Compound; Space group; Method; Result
InGeO₃; P3̄1m, #162; the study of doping limits (r2SCAN, against HSE06's band edges); "depth of the n-type pinning level below the bottom of the conduction band -0.87 eV; p-type pinning energy relative to the VBM 1.48 eV; doping limit (lesser of n-type and p-type) -0.87 eV"
Nd₂BaS₄; Pnma, #62; the study of doping limits (r2SCAN, against HSE06's band edges); "depth of the n-type pinning level below the bottom of the conduction band -0.69 eV; p-type pinning energy relative to the VBM 0.31 eV"
InYS₃; P2₁/m, #11; the study of doping limits (r2SCAN, against HSE06's band edges); "depth of the n-type pinning level below the bottom of the conduction band 0.118 eV; p-type pinning energy relative to the VBM 1.12 eV"
CaTiB₂O₆; R3̄, #148; the study of doping limits (r2SCAN, against HSE06's band edges); "depth of the n-type pinning level below the bottom of the conduction band -0.23 eV; p-type pinning energy relative to the VBM 1.68 eV"
InAsS₃; Cmc2₁, #36; the study of doping limits (r2SCAN+rVV10, against HSE06's band edges); "depth of the n-type pinning level below the bottom of the conduction band 0.52 eV; p-type pinning energy relative to the VBM 0.14 eV"
Zn₃Se₂S; Cc, #9; the study of doping limits (r2SCAN, against HSE06's band edges); "depth of the n-type pinning level below the bottom of the conduction band -0.06 eV; p-type pinning energy relative to the VBM -0.42 eV; doping limit (lesser of n-type and p-type) -0.42 eV"
chalcopyrite zinc silicon diarsenide; I4̄2d, #122; the study of doping limits (r2SCAN, against HSE06's band edges); "depth of the n-type pinning level below the bottom of the conduction band 0.44 eV; p-type pinning energy relative to the VBM -0.37 eV"
CdHg₂Se₃; Cc, #9; the study of doping limits (r2SCAN+rVV10, against HSE06's band edges); "depth of the n-type pinning level below the bottom of the conduction band -0.84 eV; p-type pinning energy relative to the VBM -0.04 eV; doping limit (lesser of n-type and p-type) -0.84 eV"
α-diarsenic triselenide; -; the study of doping limits (r2SCAN+rVV10, against HSE06's band edges); "depth of the n-type pinning level below the bottom of the conduction band 0.23 eV; p-type pinning energy relative to the VBM -0.08 eV"
VCuRb₂S₄; Fddd, #70; the study of doping limits (r2SCAN, against HSE06's band edges); depth of the n-type pinning level below the bottom of the conduction band -0.41 eV
ordered Mg₀.₂₅Hg₀.₅Cd₀.₂₅Te; I4̄2m, #121; the study of doping limits (r2SCAN, against HSE06's band edges); "depth of the n-type pinning level below the bottom of the conduction band -0.24 eV; p-type pinning energy relative to the VBM 0.05 eV"
BaSi7P10; P1; the study of doping limits (r2SCAN, against HSE06's band edges); "depth of the n-type pinning level below the bottom of the conduction band -0.66 eV; p-type pinning energy relative to the VBM 0.10 eV; doping limit (lesser of n-type and p-type) -0.66 eV"
TlIn5Se7; P21/m; the study of doping limits (r2SCAN+rVV10, against HSE06's band edges); "depth of the n-type pinning level below the bottom of the conduction band -0.19 eV; p-type pinning energy relative to the VBM -0.04 eV"
Cu2MgIn2S5; Cm; the study of doping limits (r2SCAN+rVV10, against HSE06's band edges); "depth of the n-type pinning level below the bottom of the conduction band 0.34 eV; p-type pinning energy relative to the VBM 0.18 eV"
15R-zinc monosulfide; R3m, #160; the study of doping limits (r2SCAN+rVV10, against HSE06's band edges); "depth of the n-type pinning level below the bottom of the conduction band 0.27 eV; p-type pinning energy relative to the VBM -0.42 eV"
AlCuTeSe; Cc, #9; the study of doping limits (r2SCAN, against HSE06's band edges); "depth of the n-type pinning level below the bottom of the conduction band 1.19 eV; p-type pinning energy relative to the VBM -0.12 eV"
barium copper tin selenide (BaCu₂SnSe₄); Ama2, #40; the study of doping limits (r2SCAN+rVV10, against HSE06's band edges); "depth of the n-type pinning level below the bottom of the conduction band 0.507 eV; p-type pinning energy relative to the VBM 0.20 eV"
LiCuAl2Te4; I-4; the study of doping limits (r2SCAN+rVV10, against HSE06's band edges); "depth of the n-type pinning level below the bottom of the conduction band 1.44 eV; p-type pinning energy relative to the VBM 0.06 eV"
stannite CdAg₂GeSe₄; I4̄2m, #121; the study of doping limits (r2SCAN, against HSE06's band edges); "depth of the n-type pinning level below the bottom of the conduction band -0.04 eV; p-type pinning energy relative to the VBM 0.19 eV; larger of the n-type and p-type doping limits 0.19 eV"
Ca2PtO4; Cmmm; the study of doping limits (r2SCAN, against HSE06's band edges); "depth of the n-type pinning level below the bottom of the conduction band 0.56 eV; p-type pinning energy relative to the VBM 0.54 eV"
ordered Hg₀.₁₂₅Cd₀.₈₇₅Te; F4̄3m, #216; the study of doping limits (r2SCAN+rVV10, against HSE06's band edges); "depth of the n-type pinning level below the bottom of the conduction band -0.106 eV; p-type pinning energy relative to the VBM -0.08 eV"
Tl2HgBr8; C2/m; the study of doping limits (r2SCAN+rVV10, against HSE06's band edges); "depth of the n-type pinning level below the bottom of the conduction band 0.26 eV; p-type pinning energy relative to the VBM 0.94 eV"
Sr5Ga2As6; Pbam; the study of doping limits (r2SCAN, against HSE06's band edges); depth of the n-type pinning level below the bottom of the conduction band -0.33 eV
defect chalcopyrite Al₂HgTe₄; -; the study of doping limits (r2SCAN, against HSE06's band edges); "depth of the n-type pinning level below the bottom of the conduction band 0.24 eV; p-type pinning energy relative to the VBM 0.45 eV; doping limit (lesser of n-type and p-type) 0.24 eV"
ordered AgIn₀.₅Ga₀.₅S₂; I4̄, #82; the study of doping limits (r2SCAN+rVV10, against HSE06's band edges); "depth of the n-type pinning level below the bottom of the conduction band 0.28 eV; p-type pinning energy relative to the VBM 0.12 eV"
lithium orthoantimonate (Li₃SbO₄); P2/c, #13; the study of doping limits (r2SCAN, against HSE06's band edges); depth of the n-type pinning level below the bottom of the conduction band 0.53 eV
BaAs₂Se₄; P2₁/c, #14; the study of doping limits (r2SCAN+rVV10, against HSE06's band edges); "depth of the n-type pinning level below the bottom of the conduction band 0.71 eV; p-type pinning energy relative to the VBM 0.19 eV; doping limit (lesser of n-type and p-type) 0.19 eV"
RaHfO3; Pm-3m; the study of doping limits (r2SCAN, against HSE06's band edges); "depth of the n-type pinning level below the bottom of the conduction band -0.28 eV; p-type pinning energy relative to the VBM 0.78 eV"
GaSr₃N₃; P6₃/m, #176; the study of doping limits (r2SCAN, against HSE06's band edges); "depth of the n-type pinning level below the bottom of the conduction band -1.40 eV; p-type pinning energy relative to the VBM 1.02 eV"
zirconium disulphide (ZrS₂); P3̄m1, #164; the study of doping limits (r2SCAN+rVV10, against HSE06's band edges); depth of the n-type pinning level below the bottom of the conduction band -0.90 eV
ZrBi₂O₅; Pnma, #62; the study of doping limits (r2SCAN, against HSE06's band edges); "depth of the n-type pinning level below the bottom of the conduction band 0.91 eV; p-type pinning energy relative to the VBM 0.48 eV"
SnScCuS₃; Cmc2₁, #36; the study of doping limits (r2SCAN, against HSE06's band edges); "depth of the n-type pinning level below the bottom of the conduction band 1.20 eV; p-type pinning energy relative to the VBM 0.15 eV"